DFT results

Within r2SCAN+rVV10, zb-GaN:Li,Ti with Li on 8.33% and Ti on 16.7% of cation sites (zero external stress, random alloy modelled by one Ga36Ti8Li4N48 SQS) (remark: not checked against measurements) is found to have an energy relative to the wurtzite phase of 60.6 meV per formula unit.
ZB ZnS containing 16.7% magnesium (cation basis) (zero external stress, random alloy modelled by one Zn40Mg8S48 SQS) was studied in DFT (r2SCAN) (remark: not checked against measurements), where its energy relative to the wurtzite phase equals -2.1 meV per formula unit.
rs-ZnO with 8.33 cation% Li and 8.33 cation% Sc (zero external stress, random alloy modelled by one Zn40Li4Sc4O48 SQS) was studied in HSE06 on r2SCAN+rVV10 geometries (remark: the same calculation in r2SCAN+rVV10 missed its lab check), where its energy relative to the wurtzite phase equals 138.8 meV per formula unit.
Within HSE06 on r2SCAN+rVV10 geometries, zinc blende GaN with As on 4.17% of the anion sites (Ga48N46As2 periodic cell, no epitaxial constraint, relaxed lattice) (remark: not checked against measurements) is found to have an energy relative to the wurtzite phase of 19.7 meV per formula unit.
Within DFT (r2SCAN), layered hexagonal phase of GaN containing zinc at 12.5% and germanium at 12.5% of the cation sites, constrained to stay flat (zero external stress, random alloy modelled by one Ga36Zn6Ge6N48 SQS) (remark: not checked against measurements) is found to have an energy relative to the wurtzite phase of 457.8 meV per formula unit.
Within DFT (PBEsol), rocksalt-structured ZnO with substitutional Y (4.17% of cation sites) and charge-compensating cation vacancies (2.08% of cation sites) (zero external stress, random alloy modelled by one Zn45Y2O48 SQS) (remark: the same calculation in r2SCAN+rVV10 missed its lab check) is found to have an energy relative to the wurtzite phase of 178.1 meV per formula unit.
rock-salt ZnO doped with 4.17 at.% Co (cation basis) (zero external stress, random alloy modelled by one Zn46Co2O48 SQS) was studied in r2SCAN+rVV10 (remark: this method missed its lab check; a structure has almost no gap, so the k-mesh may be too coarse), where its energy relative to the wurtzite phase equals 144.9 meV per formula unit.
layered hexagonal phase of Al0.67Sc0.33N containing calcium at 8.33% and hafnium at 8.33% of the cation sites, constrained to stay flat (zero external stress, random alloy modelled by one Al24Sc16Hf4Ca4N48 SQS) was studied in DFT-LDA (remark: not checked against measurements), where its energy relative to the wurtzite phase equals 16.5 meV per formula unit.
rock salt Al0.67Sc0.33N with Zn on 4.17% of the cation sites and Si on 4.17% of the cation sites (stress-free, one quasi-random Al28Sc16Si2Zn2N48 cell) was studied in DFT (r2SCAN) (remark: the same calculation in r2SCAN+rVV10 missed its lab check), where its energy relative to the wurtzite phase equals 187.4 meV per formula unit.
zinc blende GaN with Mg on 25% of the cation sites and Ge on 25% of the cation sites (stress-free, one quasi-random Ga24Mg12Ge12N48 cell) was studied in r2SCAN+rVV10 (remark: not checked against measurements), where its energy relative to the wurtzite phase equals 24.1 meV per formula unit.
ZB Zn0.67Mg0.33O containing 4.17% strontium (cation basis) (zero external stress, random alloy modelled by one Zn30Mg16Sr2O48 SQS) was studied in r2SCAN+rVV10 (remark: not checked against measurements), where its energy relative to the wurtzite phase equals 28.9 meV per formula unit.
layered hexagonal phase of GaN containing magnesium at 37.5% and tungsten at 12.5% of the cation sites, constrained to stay flat (zero external stress, random alloy modelled by one Ga24Mg18W6N48 SQS) was studied in DFT-LDA (remark: not checked against measurements; an electronic state is unsure), where its energy relative to the wurtzite phase equals 101.5 meV per formula unit.